orthorhombic Ga$_{3}$InSb$_{4}$ [Amm2] / DFT-r2SCAN / elastic-constant Debye temperature T$_{D}$ 244.7 K
cubic lead(II) telluride (PbTe) [Fm-3m] / r2SCAN+rVV10 / elastic-constant Debye temperature T$_{D}$ 187.1 K [observed: Debye temperature 136 K (from elastic constants, ultrasonic wave velocity)]
PdAu3 [P-6m2] / r2SCAN+rVV10 / elastic-constant Debye temperature T$_{D}$ 179.9 K
tetragonal Ga$_{3}$P$_{2}$Sb [I-4m2] / RPBE / elastic-constant Debye temperature T$_{D}$ 336.9 K
cubic cobalt (Co) [Fd-3m] / MEAM (force field) / elastic-constant Debye temperature T$_{D}$ 473.7 K [observed: Co (P63/mmc): Debye temperature 445 K (low-temperature value)]
orthorhombic Ge$_{2}$N$_{2}$O [Cmc2$_{1}$] / DFT-PBEsol / elastic-constant Debye temperature T$_{D}$ 496.8 K
Mg2Bi [I4/mmm] / SevenNet-l3i5 (machine-learned potential) / elastic-constant Debye temperature T$_{D}$ 144.8 K
hexagonal Al$_{3}$Ir [P-6m2] / DFT-PBE / elastic-constant Debye temperature T$_{D}$ 286.4 K
LaAg [Pm-3m] / DFT-PBEsol / elastic-constant Debye temperature T$_{D}$ 152.2 K [observed: Debye temperature 125 K (cubic, calorimetric)]
Ga2Al3Sb2As3 [Cm] / PET-OMat-S (machine-learned potential) / elastic-constant Debye temperature T$_{D}$ 312.9 K
CuAu-type GaInP$_{2}$ / DFT-PBE / elastic-constant Debye temperature T$_{D}$ 346.3 K
orthorhombic GeSi$_{5}$Sn$_{2}$ [Cmm2] / GFN1-xTB (tight binding) / elastic-constant Debye temperature T$_{D}$ 328.4 K